At the r²SCAN+rVV10//rev-vdW-DF2 level, Hf(CpH)Cl adsorbed on Hf/N-terminated HfN(100) (remark: the same calculation in rev-vdW-DF2 missed its lab check) shows a ΔEf [Hf(s), CH₄(g), HCl(g), H₂(g) reference] of 2.58 eV.